hexagonal Co7Nd2B3 (P6/mmm, #191) / DFT (r2SCAN) / average atomic basin volume of neodymium from Bader analysis: 16.7 Å^3 / average atomic basin volume of cobalt from Bader analysis: 12.0 Å^3 / average atomic basin volume of boron from Bader analysis: 8.6 Å^3
monoclinic Pd2Co2Hf3As4 (Pm, #6) / DFT (r2SCAN) / As 4s orbital occupancy per atom: 1.5 / centroid of the occupied As 4s PDOS (E_F = 0): -12.22 eV / As 4p orbital occupancy per atom: 3.7 / centroid of the occupied As 4p PDOS (E_F = 0): -4.38 eV
triclinic Cs2ThS4H2 (P-1, #2) / hybrid DFT (HSE06) / theoretical smallest valence-to-conduction band separation at the same k-point: 3.65 eV / theoretical SOC-corrected band gap: 3.49 eV / theoretical direct band gap with SOC: 3.65 eV
Ti5Ge2Bi (I4/mcm) / DFT (r2SCAN) / ρλ product along the least favorable axis: 19.6 ×10⁻¹⁶ Ω m²